Calculations on Ba$_4$Cu$_3$MnO$_{12}$ in #229 with r²SCAN yield a density of 6.64 g/cm³, a formation energy with respect to competing phases of 217 meV atom⁻¹, an E$_{coh}$ per atom of 4.55 eV atom⁻¹ and a DOS at E$_F$ of 0.67 per eV per atom.
Calculations on Y$_2$Ni$_3$Si$_5$ in #72 with r²SCAN yield a density of 5.52 g/cm³, a formation energy with respect to competing phases of -13 meV atom⁻¹, an E$_{coh}$ per atom of 5.36 eV atom⁻¹ and a DOS at E$_F$ of 0.25 per eV per atom.
Calculations on CsSrSb in #129 with GGA-PBE yield a density of 3.87 g/cm³ and an E$_{coh}$ per atom of 2.48 eV atom⁻¹.
With r²SCAN, we obtain for GdAlF6 in R-3 a density of 4.19 g/cm³, a formation energy with respect to competing phases of 61 meV atom⁻¹ and an E$_{coh}$ per atom of 5.69 eV atom⁻¹.
With r²SCAN, we obtain for K$_2$Ni(CO$_3$)$_2$ in #12 a density of 3.29 g/cm³ and an E$_{coh}$ per atom of 5.17 eV atom⁻¹.
Calculations on Fe$_3$Cr$_5$O$_{12}$ in #146 with r²SCAN yield a density of 5.27 g/cm³, a formation energy with respect to competing phases of 13 meV atom⁻¹ and an E$_{coh}$ per atom of 5.42 eV atom⁻¹.
Calculations on palmierite-type Ba$_3$Nb$_2$O$_8$ with r²SCAN yield a density of 5.32 g/cm³, a formation energy with respect to competing phases of 24 meV atom⁻¹ and an E$_{coh}$ per atom of 6.35 eV atom⁻¹.
Calculations on Pb$_3$Br$_2$F$_4$ in #139 with r²SCAN yield a density of 7.62 g/cm³, a formation energy with respect to competing phases of 5 meV atom⁻¹ and an E$_{coh}$ per atom of 3.72 eV atom⁻¹.
Calculations on CsPrCdTe$_3$ in #63 with r²SCAN yield a density of 5.28 g/cm³ and a formation energy with respect to competing phases of -17 meV atom⁻¹. Measurements on it find a density of 5.515 g/cm³ (orthorhombic, calculated from X-ray cell).
With r2SCAN+U, we obtain for Mn$_3$OsO$_6$ in #146 a density of 6.82 g/cm³, a formation energy with respect to competing phases of 34 meV atom⁻¹ and a DOS at E$_F$ of 0.40 per eV per atom.
Calculations on titanium trichloride in #167 with GGA-PBE yield a density of 2.75 g/cm³, a formation energy with respect to competing phases of 116 meV atom⁻¹, an E$_{coh}$ per atom of 3.95 eV atom⁻¹ and a DOS at E$_F$ of 1.00 per eV per atom. When TiCl3 (hexagonal) is measured, the density is 2.64 g/cm³ (298 K). When TiCl3 (phase not stated) is measured, the cohesive energy is 3.93 eV per atom (heats of formation).
With r²SCAN, we obtain for Cs$_2$Mn$_3$FeSb$_4$ in #67 a density of 5.18 g/cm³, a formation energy with respect to competing phases of 23 meV atom⁻¹, an E$_{coh}$ per atom of 2.95 eV atom⁻¹ and a DOS at E$_F$ of 0.58 per eV per atom.
Calculations on Li$_2$CoTcO$_4$ in #8 with r2SCAN+U yield a density of 5.24 g/cm³ and a formation energy with respect to competing phases of 19 meV atom⁻¹.
Calculations on RuRh$_5$IrB$_3$ in #36 with r²SCAN yield a density of 12.03 g/cm³, a formation energy with respect to competing phases of 64 meV atom⁻¹, an E$_{coh}$ per atom of 6.15 eV atom⁻¹ and a DOS at E$_F$ of 0.92 per eV per atom.
Calculations on BaCoS2 in I-42d with r²SCAN yield a density of 4.55 g/cm³ and an E$_{coh}$ per atom of 4.55 eV atom⁻¹.
With r²SCAN, we obtain for NaAgMoO$_4$ in #15 a density of 4.48 g/cm³ and an E$_{coh}$ per atom of 4.74 eV atom⁻¹.
With r2SCAN+U+rVV10, we obtain for Tl$_3$CrBrCl$_4$ in #140 a density of 5.76 g/cm³ and a formation energy with respect to competing phases of 92 meV atom⁻¹.
With GGA-PBE, we obtain for LaMn3Si2 in Imma a density of 6.33 g/cm³, a formation energy with respect to competing phases of 83 meV atom⁻¹, an E$_{coh}$ per atom of 4.55 eV atom⁻¹ and a DOS at E$_F$ of 0.60 per eV per atom.
Calculations on Ba$_7$NiIn$_2$ in #44 with r²SCAN yield a density of 4.06 g/cm³, a formation energy with respect to competing phases of 114 meV atom⁻¹, an E$_{coh}$ per atom of 2.54 eV atom⁻¹ and a DOS at E$_F$ of 0.78 per eV per atom.
Calculations on AgBeP in #129 with r2SCAN+rVV10 yield a density of 5.66 g/cm³, a formation energy with respect to competing phases of 167 meV atom⁻¹, an E$_{coh}$ per atom of 3.60 eV atom⁻¹ and a DOS at E$_F$ of 0.02 per eV per atom.
With r²SCAN, we obtain for Cd$_2$AuGaO$_4$ in #12 a density of 8.75 g/cm³ and an E$_{coh}$ per atom of 3.63 eV atom⁻¹.
With GGA-PBE, we obtain for Sb$_2$AsS$_2$ in #12 a density of 4.95 g/cm³, a formation energy with respect to competing phases of 12 meV atom⁻¹ and an E$_{coh}$ per atom of 3.06 eV atom⁻¹. When Sb2AsS2 (C2/m) is measured, the density is 5.21 g/cm³ (paakkonenite).
Calculations on Na$_2$Cu$_4$Hg$_2$S$_5$ in #42 with r²SCAN yield a density of 5.45 g/cm³, a formation energy with respect to competing phases of 72 meV atom⁻¹ and an E$_{coh}$ per atom of 3.02 eV atom⁻¹.
With r²SCAN, we obtain for niobium dioxide in #14 a density of 5.90 g/cm³, a formation energy with respect to competing phases of -22 meV atom⁻¹ and an E$_{coh}$ per atom of 6.83 eV atom⁻¹. Experimentally, NbO2 (I41/a) has a density of 5.9 g/cm³ (single crystal, 293 K). Experimentally, NbO2 (tetragonal, I41/a) has a cohesive energy of 6.9272 eV per atom (0 K).
With r²SCAN, we obtain for Tc$_2$Al$_5$ in #127 a density of 5.10 g/cm³, a formation energy with respect to competing phases of 209 meV atom⁻¹, an E$_{coh}$ per atom of 4.66 eV atom⁻¹ and a DOS at E$_F$ of 0.42 per eV per atom.
With optB86b-vdW, we obtain for BiHgOSF in #129 a density of 9.00 g/cm³, a formation energy with respect to competing phases of 89 meV atom⁻¹ and a DOS at E$_F$ of 0.14 per eV per atom.
With r2SCAN+rVV10, we obtain for lead metastannate in #148 a density of 7.58 g/cm³, a formation energy with respect to competing phases of 31 meV atom⁻¹ and an E$_{coh}$ per atom of 4.69 eV atom⁻¹. When PbSnO3 (phase not stated) is measured, the density is 8.1 g/cm³.
With GGA-PBE, we obtain for guyanaite (chromium oxyhydroxide) in #31 a density of 4.45 g/cm³, a formation energy with respect to competing phases of 20 meV atom⁻¹ and an E$_{coh}$ per atom of 4.77 eV atom⁻¹. In the lab, CrO(OH) (bracewellite, Pnma) shows a density of 4.286 g/cm³ (X-ray density).
Calculations on Na$_2$NiC$_2$ in #164 with r²SCAN yield a density of 2.56 g/cm³, a formation energy with respect to competing phases of 75 meV atom⁻¹, an E$_{coh}$ per atom of 4.33 eV atom⁻¹ and a DOS at E$_F$ of 0.10 per eV per atom.
Calculations on KScS2 in R-3m with r²SCAN yield a density of 2.68 g/cm³, a formation energy with respect to competing phases of -87 meV atom⁻¹ and an E$_{coh}$ per atom of 4.72 eV atom⁻¹.
With GGA-PBE, we obtain for La$_2$Rh$_3$Sn$_5$ in #72 a density of 8.47 g/cm³, a formation energy with respect to competing phases of 9 meV atom⁻¹, an E$_{coh}$ per atom of 4.87 eV atom⁻¹ and a DOS at E$_F$ of 0.68 per eV per atom.
Calculations on CdAl2GeN4 in I-42m with r²SCAN yield a density of 5.25 g/cm³, a formation energy with respect to competing phases of 58 meV atom⁻¹ and an E$_{coh}$ per atom of 4.72 eV atom⁻¹.